Calculated properties

Calculations on an O atom (neighbours In at 2.15 Å (which has 5 O), In at 2.21 Å (5 O), In at 2.28 Å (5 O), In at 2.28 Å (5 O)) in a-InGaZnO4 (low density, 5.53 g/cc) (defect-free, quenched sample 8, 1 eV broadening, energy scale calibrated to ZnO's measured peak) with LAK with a full core hole on r²SCAN geometries (remark: such values missed their lab check; a learned potential made the glass) yield an O K-edge absorption onset at a cross section of 0.25 Mb of 531.27 eV, a centre of gravity of the oxygen K-edge X-ray absorption spectrum over 528–548 eV of 538.29 eV, an oxygen K-edge absorption peak energy (1st of 3 peaks) of 533.2 eV, a hν at the 2nd of 3 O K-edge absorption maxima of 536.5 eV and a position of the 3rd of 3 oxygen K-edge X-ray absorption peaks of 543.0 eV.
Calculations on an ordered monolayer of the phosphonic acid C7H9O3P (R-PO(OH)2 → RPO3H* + H*, R = benzyl, H* on a surface anion) on bare monoclinic HfO2(-111) (2.29 molecules per nm², 1 per cell) with BEEF-vdW on rev-vdW-DF2 geometries (remark: not checked against measurements; protons moved, so the layer isn't quite the equation's product) yield a monolayer formation energy per molecule from the uncoated substrate and the vapor (negative values favorable) of -3.27 eV.
Calculations on Ar interstitial migration in bixbyite O3Sc2 (path: the lowest for long-range travel, charge 0) with DFT-HSE06 (remark: not checked against measurements) yield a migration energy barrier of 2.82 eV, a ΔVm (> 0 if the migration barrier rises under compression) of 1.6 Å³, a rate of change of the diffusion barrier with equibiaxial tensile strain in the (001) plane, lowest value over orientations of -106 meV/%, a dE_m/dε for in-plane biaxial strain, (001) plane (ε > 0 in tension, max. over orientations) of 84 meV/%, a (∂Em/∂ε)_min over orientations, uniaxial stress along [110], tension positive of -87 meV/% and a maximum strain derivative of the migration barrier over orientations, uniaxial stress along [110] (tensile strain positive) of 109 meV/%.
With HISS, we obtain for oxygen vacancy with incorporated nitrogen near the interface between amorphous HfO2 and the amorphous InGa3Zn2O8 beneath it (1.4 Å into the amorphous InGa3Zn2O8 from interface 1) (remark: one site in one model; includes a wider rearrangement of the stack; not checked against measurements) an energy gain on capture of a free N atom (positive if bound) without change of the charge state +1 of 3.76 eV, an energy gain on capture of a free N atom (positive if bound) without change of the charge state 0 of 2.34 eV and a binding energy Eb referenced to an isolated N atom, positive for a bound state, for the Fermi level at the conduction band minimum of amorphous InGa3Zn2O8 of 3.42 eV.
Calculations on Cu diffusing by the vacancy mechanism in AlIr (space group Pm-3m, #221) (on Ir's site, paired with a vacancy of Ir) with RPBE on r²SCAN geometries (remark: not checked against measurements; an upper bound; activation energies built on it missed their lab check) yield a barrier to long-range 3D migration of 4.12 eV and an E_saddle,max (solute hops) − E_min (solute–vacancy pair) of 1.60 eV.
Calculations on V_{Al}–Hf_{Al} in α-Al2O3 (charge -3, spin 1/2, about C1 symmetry) with DFT-HSE06 yield a net unpaired spin on all aluminum atoms combined of 0.04 electrons, a net unpaired spin on all hafnium atoms combined of 0.67 electrons and a net unpaired spin on all oxygen atoms combined of 0.29 electrons.
With DFT-r2SCAN, we obtain for Si2Zr (space group Cmcm, #63) (C49 structure, axes c < a < b, in shear on (010) along [100], other stresses relaxed) a volumetric strain at a shear strain of 18.6% of 3.7 %, a volumetric strain at a shear strain of 19.2% of 3.9 %, a volumetric strain at a shear strain of 19.7% of 4.0 %, a volumetric strain at a shear strain of 20.1% of 4.2 % and a volumetric strain at a shear strain of 21% of 4.4 %.
With HSE06-D3(BJ)//r²SCAN+rVV10 with a CCSD(T) cluster correction, we obtain for the etch step (*O)SiF3 + HCl(g) + NH3(g) → *OH + NH3(g) + SiClF3(g) (HCl breaking the last Si-O back bond, with NH3 as the proton's relay; once the site has reacted with 2 HF) on a-SiO2 with 4.1 surface OH sites per nm² (at the Si that starts bonded to F at 1.56, F at 1.57, F at 1.57 and O at 1.60 Å, whose 1.60 Å bond breaks, 1.45 nm² cell) (remark: not checked against measurements; one patch of a glass that a learned potential made; one site of one small amorphous model; the surface is metastable, as it has a lower form) a reaction energy from separated reactants to separated products of 0.43 eV.
With HISS + one-dimensional multiphonon theory with HSE06 coupling, we obtain for an Ir_{Ga} center in GaP (net spin 1 μB at charge +1 and 0 μB at charge 0) (remark: the spin is unsure; a lower electronic state was found; from an extrapolated curve; such values missed their lab check badly, and real capture can be far faster) a σp (direct multiphonon, 300 K, q = 0) of 1.1e-17 cm².
Calculations on the etch step (*C)3Si• + CF3I(g) → (*C)3SiI + CF3(g) (the dangling bond taking I from CF3I) on 4H-SiC(0001) with a single hydrogen atom chemisorbed on each first-layer Si atom (0.98 nm² cell) with r²SCAN+rVV10 (remark: this method missed its lab check on barriers; no saddle was found; on the hexagonally stacked one of this polytype's two terraces; semilocal DFT tends to lower or remove radicals' barriers) yield an E_act (measured from the beginning of the reaction pathway) of 0.00 eV and an overall energy barrier (largest increase from any state to a subsequent one, including desorption) of 0.09 eV.
With PBEsol ΔSCF on r²SCAN geometries, we obtain for Al on Ga's site next to Ca on Ga's site in wurtzite GaN (space group P63mc) (charge -1, atom: Ca with 4 N at 2.22 to 2.24 Å, part of the defect) (remark: such values missed their lab check, which had only other elements) a Ca 2p binding energy minus that of calcium substituting for gallium in charge state -1 of 0.03 eV.
Calculations on *HCHO → *CH2 + *O on (CH3)3CN*-precovered Mo(110), 2.9 (CH3)3CN* nm⁻² (1.75 nm² cell) with r²SCAN+rVV10//rev-vdW-DF2 (remark: the same calculation in rev-vdW-DF2 missed its lab check on clean surfaces' barriers; any barrier to entering the layer is left out) yield a saddle-point energy with respect to the gaseous reactant of -1.93 eV.
With r²SCAN+rVV10 + harmonic transition-state theory on rescaled rev-vdW-DF2 geometries and vibrations, we obtain for nitrogen in-diffusion at the stepped Ru(10-15) surface (the most weakly bound atom of an adsorbed layer of 4.9 N atoms/nm² (5 per cell), with the others left on the surface, from its most stable site on the surface to that up to 2.15 Å deep) (remark: not checked against measurements; a lower route may have been missed) a log₁₀[k(200 °C)/s⁻¹] of -5.5, a log₁₀[k(300 °C)/s⁻¹] of -2.3 and a log₁₀[k(400 °C)/s⁻¹] of 0.0.
Calculations on H atom transfer from adsorbed Ni(C2H5)Cl to the Al-terminated NiAl(100) surface, leaving Ni(C2H4)Cl* with rev-vdW-DF2 (remark: this method missed its lab check; the barrier may be too low, as DFT didn't follow the whole path) yield an energy barrier for the surface reaction from the adsorbed initial state of 0.33 eV.
With r²SCAN+rVV10, we obtain for one O atom on free-standing graphene with a divacancy whose 4 rim atoms each carry one H (at its deepest site) (remark: a lower state that displaces an atom of the sheet isn't counted) an out-of-plane distance from the sheet's midplane of 0.52 Å, an AIM atomic charge q(O) of -1.05 e, a magnetic moment in the PAW sphere of O of 0.03 Bohr magnetons, a distance from the guest O to the nearest C atom in the sheet of 1.45 Å, a displacement of the most displaced sheet atom of 1.42 Å and a total magnetization of 2 Bohr magnetons.
Calculations on Ti_{Al}–S_{N} in AlN (charge +1, spin 1/2, about Cs symmetry, nucleus: Al with 4 N at 1.85 to 1.94 Å, 2.72 Å from the atom with the most spin) with r²SCAN on HSE06 geometries (remark: the sign means little, as η is near 1) yield a ²⁷Al quadrupolar coupling constant of -6.36 MHz.